| Crystal | System | Functional | Result |
|---|---|---|---|
| gaseous RuCl3 | - | PBE0-D3(BJ) | shortest Ru-Cl distance, centre to ligand 2.165 Å; longest Ru-Cl bond length, centre to ligand 2.204 Å; IAO charge on the central Ru 0.94 e; Q_Bader of the central Ru 1.19 e |
| gaseous RuCl2(OH)⁻ | quintet, anion of: dichloro(hydroxo)ruthenium | ωB97X-D3(BJ) | distance from the Ru centre to the nearest ligand Cl atom 2.359 Å; longest center-to-ligand Ru–Cl distance 2.385 Å; Ru–O interatomic distance 1.995 Å; Cl–Ru–Cl angle 121 deg; smallest Cl–Ru–O bond angle 113 deg; ∠(Cl–Ru–O)_max 126 deg |